DFT results

r2SCAN meta-GGA gives SrZn11 (space group I4_1/amd, No. 141) (remark: metallic, and in good metals electrons carry most of the heat) an electron thermal conductivity ke at 300 K (WF law) of 47 W/mK, a ratio of bulk to shear moduli (K/G) of 1.40, a longitudinal acoustic velocity of 4.76 km/s, a speed of sound (transverse waves) of 2.88 km/s, an average speed of sound of 3.19 km/s, a Debye temperature θD of 377 K and an amorphous limit of the lattice thermal conductivity of 0.93 W/mK.
r2SCAN meta-GGA predicts that ZrAgInSn (space group Pmmm, No. 47) (remark: metallic, and in good metals electrons carry most of the heat) has an electron thermal conductivity ke at 300 K (WF law) of 47 W/mK, a ratio of bulk to shear moduli (K/G) of 2.42, a longitudinal acoustic velocity of 4.15 km/s, a speed of sound (transverse waves) of 2.14 km/s, an average speed of sound of 2.40 km/s, a Debye temperature θD of 259 K and an amorphous limit of the lattice thermal conductivity of 0.62 W/mK.